## SrNiO2 (Cmcm)
PBEsol results
magnetic moment: 0.10 μB per atom

## MnFe2 (Fmmm), (001) surface, 17.8 Å film
PBEsol results
DOS near EF (about ±0.2 eV): 1.236 states/eV per atom
spin polarization around the Fermi energy: 35.50 %
max. atomic spin moment ms: 2.202 μB

## HfZrSO3 (Amm2)
SevenNet-0 (machine-learned potential) results
highest Γ-point phonon frequency of the simulation cell: 650.5 1/cm

## Ti-Al compound TiAl4, thin film exposing the (100) face, about 11 Å thick ({210} on the underlying cubic axes), with Ag for the outermost Al
PBEsol results
work function Φ: 4.46 eV

## Ti2ZrHfSr4O12 (Pmm2)
MACE-MPA-0 (machine-learned potential) results
remark: doubtful: the cell and its end members may not have kept one structure
mixing enthalpy with respect to Amm2 Sr2HfTiO6 and Amm2 Sr2ZrTiO6: 0.363 meV atom⁻¹

## Rb2SiF6 (Fm-3m), substitutional Cl impurity at the F site, 1 in 24
LDA results
calculated largest spacing between adjacent energy levels near the Fermi level: 5.797 eV
calculated energy of the lowest unoccupied state relative to the highest occupied state: 5.797 eV

## clinosafflorite (CoAs2), (010) surface, 5.8 Å film
PBEsol results
ionization potential (IP): 4.91 eV

## Ti2Ag4K3CsTe8 (Amm2)
PET-OMat-S+D3(BJ) (machine-learned potential) results
bulk modulus B: 24 GPa